DFT results

1. Langmuir–Hinshelwood step H2O* + I* → HI* + OH* on the Si termination of RhSi(011) (structure type MnP, lattice constants b < a < c): harmonic transition-state theory on rev-vdW-DF2 (remark: this method missed its lab check on barriers; the saddle is mainly another motion than the bond's breaking) log10 of the reverse reaction rate per site in s⁻¹ at unit coverages and 300 °C 11.1
2. electron-induced dipolar dissociation of gaseous AsF2Cl into F⁻ and AsFCl⁺: PBE0-D3(BJ)//ωB97X-D3(BJ) (remark: not checked against measurements) thermochemical onset at 0 K 10.25 eV
3. the gas-phase dissociative ionization e⁻ + Al(O2CH)2 → Al(O2CH)⁺ + O2CH + 2 e⁻: r²SCAN-D4//ωB97X-D3(BJ) (remark: not checked against measurements) thermochemical onset at 0 K 11.96 eV
4. surface step CCHCHCHCHCC* + O* → CCCHCHCHCC* + OH* on the (110) face of molybdenum: optB88-vdW//rev-vdW-DF2 (remark: the same calculation in rev-vdW-DF2 missed its lab check) E_a relative to separately adsorbed reactants 2.08 eV
5. amorphous In-Ga-Zn oxide (In:Ga:Zn = 4:2:3), In atom (bonded to 5 O and 1 H; to 6 O without the defect; 2.40 Å from the defect) at interstitial H (charge -1; as H on metal; nearest metals Zn at 1.6 Å, In at 1.9 Å, In at 2.4 Å, In at 3.1 Å and In at 3.2 Å): LAK on r²SCAN geometries (remark: such values missed their lab check, which had only other elements; a learned potential made the glass; usually not the lowest form at this charge; includes a lasting rearrangement of the glass) quadrupole coupling constant C_Q of ¹¹⁵In -208 MHz
6. silicon nitride wet-etch step in which aqueous H3O⁺ breaks the Si-N bond of the model cluster Si(NH2)2F-NH2 by acid hydrolysis, associative pathway, 3 additional explicit waters, etchant concentration 1 mol/L: ωB97M-V/C-PCM//B3LYP-D4 (remark: this method missed its lab check) Gibbs energy change ΔG for forming the prereaction complex from the separated reactants at 25 °C -8.7 kJ/mol, ΔG‡(TS1) vs. separated reactants (Si–O formation, 25 °C) 1.4 kJ/mol, G_rel of the 1st intermediate (adduct, T = 25 °C, referenced to separated reactants) -26.5 kJ/mol, Gibbs energy ΔG of the 2nd intermediate (addition complex) relative to the infinitely separated reactants at 25 °C -26.7 kJ/mol, Gibbs free energy change for forming the third intermediate (adduct) from the isolated reactants at 25 °C -12.4 kJ/mol, relative Gibbs energy of intermediate 4 (adduct, 25 °C, separated reactants taken as zero) -85.7 kJ/mol
7. pristine β-Ga2O3(010), surface Ga atom (bonded to 3 O, and to N of the adsorbate; 0.1 Å above the adsorbate-free surface's top heavy atom) beside the adsorbed product of the step SiMe3(NMe2) → SiMe3* + NMe2*, areal coverage of 0.73 per square nanometer: r²SCAN on r²SCAN+rVV10 geometries (remark: the surface is metastable, as it has a lower form; the product may have lower forms) atoms-in-molecules (AIM) charge on Ga in the ground state 1.84 e, Bader charge on core-ionised Ga, counting the hole's positive charge 2.17 e
8. bare Cu(111) slab, (cyclopentadienyl)tris(dimethylamido)hafnium adsorbed on a full inhibitor layer of pyridine (bound by pyridine → C5H4N* + ½ H2; 4.7 per nm²), less one molecule per cell,, lateral cell area: 1.48 nm²: r²SCAN+rVV10 nearest-neighbor distance from the molecule's H to surface Cu 2.80 Å, height of the precursor Hf atom above the topmost heavy atom of the undisturbed layer 2.1 Å, net charge of the adsorbed molecule by Bader charge analysis -0.02 e
9. atomic Cl adsorbed on Ge(100)-(2×1), with one H on each dimer atom, coverage 0.78 per nm²: HSE06-D3//r²SCAN+rVV10 (remark: not checked against measurements; the program warned about an electronic state; a self-trapped state could be lower; the gap nearly closes, so it's sensitive to the cell and method) adsorption energy (negative if bound) -1.53 eV, adsorption energy relative to ½ Cl2 -0.21 eV
10. gas-phase dissociative ionization e⁻ + AlF3(py) → AlF3 + pyridine⁺ + 2 e⁻, py: pyridine: B2GP-PLYP-D3(BJ)//ωB97X-D3(BJ) (remark: not checked against measurements) thermochemical onset at 0 K 10.99 eV
11. MeSH adsorbed on TiN(111), with a full layer of O in the places of the next N, and H on one O in three, not dissociated, surface concentration 1.08E14 cm-2: r²SCAN+rVV10 (remark: an idealized termination) minimum H-bond length, surface O-H···S (H···acceptor distance) 2.15 Å, largest Δr(S–H) upon adsorption 0.008 Å, largest Δr(S–C) upon adsorption 0.005 Å, largest Δr(C–H) upon adsorption 0.002 Å
12. La-doped polar orthorhombic ZrO2 (Pca2₁) with La on 6.25% of cation sites and charge-compensating vacancies on 1.56% of O sites, 0 GPa, Zr30La2O63 quasirandom supercell, single configuration: r²SCAN+rVV10 mean Born effective charge on La atoms 4.31 e, mean Born effective charge on Zr atoms 5.35 e, mean Born effective charge on O atoms -2.68 e
13. HCN* on Si-terminated t-WSi2(112): optB88-vdW//rev-vdW-DF2 (remark: the same calculation in rev-vdW-DF2 missed its lab check on binding energies; the surface itself rearranges) harmonic Gibbs free energy of adsorption at 10 Pa and 200 °C -0.23 eV, harmonic Gibbs free energy of adsorption at 10 Pa and 300 °C 0.04 eV, harmonic Gibbs free energy of adsorption at 10 Pa and 400 °C 0.31 eV
14. α-quartz GeO2 (P3121), H on O's site: G0W0 from r²SCAN + r²SCAN relaxation energies (remark: the host's gap may be too narrow; the carriers probably lie mostly on the host's atoms; not converged with the cell's size; not checked against measurements) (-/0) defect level above the top of the valence band 5.32 eV
15. α-arsenic(III) telluride, tin replacing arsenic (Sn_{As}), Wyckoff position 4i, 6-fold coordinated by Te at 2.87 Å on average, Δμ_i = 0 for all elements (elemental references): r²SCAN+rVV10 with HSE06 band edges (remark: not checked against measurements) formation energy (E_F = E_g/2) -0.30 eV, favoured charge state with the Fermi energy at the middle of the band gap 1 e
16. amorphous indium gallium zinc oxide with an atomic ratio of In:Ga:Zn = 1:2:1, O atom (neighbours Ga at 1.81 Å (which has 4 O), Ga at 1.92 Å (5 O), In at 2.19 Å (6 O); 1.67 Å from the defect) at an O vacancy (charge +2; the missing O was bonded to 3 Ga; nearest metals Ga at 2.0 Å, Ga at 2.1 Å, Ga at 2.2 Å, Zn at 2.7 Å and Zn at 3.1 Å): DFT-r2SCAN (remark: not checked against measurements; a learned potential made the glass; without the cell's charged background, about 0.2 eV higher per unit of positive charge; with the core hole its sign may differ) initial-state chemical shift of the O 1s binding energy from its mean in the defect-free film 0.27 eV, initial-state oxygen 1s core-electron binding energy minus that of the same atom without the defect 0.52 eV
17. electron-impact ion-pair formation from gas-phase RhO(OH) yielding RhO⁺ and OH⁻: CCSD(T)//ωB97X-D3(BJ) (remark: not checked against measurements; some of this molecule's thresholds have a large triples correction) thermochemical onset at 0 K 10.10 eV
18. isolated system of one neutral titanium atom and one neutral barium atom, lowest state found, impact parameter b = 0, vs. E_cm: scalar-relativistic r²SCAN (remark: not checked against measurements) turning-point distance for a collision energy of 300 eV 0.869 Å, turning-point distance for a collision energy of 1000 eV 0.613 Å, turning-point distance for a collision energy of 3000 eV 0.4332 Å
19. alpha-quartz silicon dioxide, interstitial iron (Fe_{i}), spin-3/2 center with charge +1 and roughly C2 symmetry: DD-PBE0 on HSE06 geometries net spin magnetization summed over all Fe sites 2.93 electrons, net spin magnetization summed over all O sites 0.08 electrons, net spin magnetization summed over all Si sites -0.01 electrons
20. carbon (C) (Fd-3m), substitutional zinc (Zn_{C}), charge state -2: DFT-HSE06 (remark: from a small supercell, whose images affect the defect strongly) isotropic on-site force constant of Zn 38.5 eV/Å²
21. bare Ru(0001) slab, reaction HfCl4 → HfCl3* + Cl* at a full inhibitor layer of butanoic acid (bound by nPrCOOH → C4H7O2* + ½ H2; 6.3 per nm²), less one molecule per cell,, 1.57 nm² slab cell, gas phase at 10 Pa: transition-state theory on r²SCAN+rVV10 (remark: not checked against measurements; from a constrained structure, not a true saddle; the inhibitors move aside, over an unknown barrier; the top may be a constrained point on the way into the layer; with estimated vibrations) Arrhenius parameter E_a for the rate constant from the adsorbed state at 250 °C 0.71 eV, log10(A / s⁻¹) for the reaction from the adsorbed state at 250 °C 12.1, log10 of the forward rate constant from the adsorbed state (s⁻¹) at 250 °C 5.2, log10 γ (γ = reaction probability per collision) at 250 °C -9.0
22. gaseous AlHMe, name: hydrido(methyl)aluminium: PBE0-D3(BJ)//ωB97X-D3(BJ) (remark: not checked against measurements) vertical IP 7.48 eV, VEA 0.51 eV, adiabatic electron affinity 0.83 eV, VDE (anion) 1.08 eV
23. Gd-doped tetragonal (P42/nmc) ZrO2 with Gd on 12.5% of cation sites and compensating vacancies on 3.12% of O sites, on a (111) polar-phase template at -2% epitaxial strain, in its own energetically favored orientation, one Zr28Gd4O62 quasirandom configuration: r²SCAN+rVV10 (remark: not checked against measurements; the tetragonal cell is distorted, and is tetragonal only on average) mean optical dielectric constant 4.97
24. freestanding (100)-oriented tetragonal HfO2 (P42/nmc) thin film with a thickness of 8 cation layers, top and bottom surfaces each with 1 HF added per 37 Å², Miller indices of the 3.6 × 3.6 × 5.2 Å cell: PBEsol on r²SCAN+rVV10 geometries (remark: not checked against measurements) total energy of the corresponding bulk phase relative to the bulk m-phase (P21/c) 134.8 meV per cation